compound, symmetry, system, method, theoretical band gap [eV]
CdHg3Se4, I-42m, -, HISS, 0.58
BCl, P42/nmc, pressure: 2 GPa, DFT-LDA, 2.34
SrTi2Pt2, I4/mmm, -, HSE06 hybrid DFT, 0.00
LiPbNO, R3m, -, TASK, 0.47